Computed values

compound  symmetry  theory  heat of formation [eV per atom]  experiment
Li2Sr2As2Te  R-3m  GGA-PBE  -1.06  -
V2Re2FeSi  Cmmm  r²SCAN  -0.33  -
Li3AgMoO5  Cc  r2SCAN+rVV10  -1.91  -
KNaMg2H3F3  R32  r²SCAN  -1.91  -
PbPdO2  Imma  HSE  -0.81  -
Pb2WO5  Cc  r²SCAN  -1.86  -
NaCa3N  P3m1  GGA-PBEsol  -0.46  -
LuScAu2Ge2  P3m1  r²SCAN  -0.80  -
chalcopyrite-type zinc silicon diphosphide  -  r2SCAN+rVV10  -0.40  formation enthalpy = -123.9 kJ/mol
CaCd2I4Br2  Pmmn  r2SCAN+rVV10  -1.20  -
HfPdSb  Pnma  r²SCAN  -0.62  -
silver(I) metaphosphate  P212121  r2SCAN+rVV10  -1.71  -